When Ba2ZrPbO6 in Fm-3m (-2% biaxial strain in the (111) plane) is calculated with PBEsol, the lowest optical phonon at the zone centre (negative if imaginary) is -115.5 cm⁻¹, the mean electronic relative permittivity is 5.133, the long-wavelength refractive index (mean over directions) is 2.265 and the birefringence (extraordinary less ordinary index) is 0.028.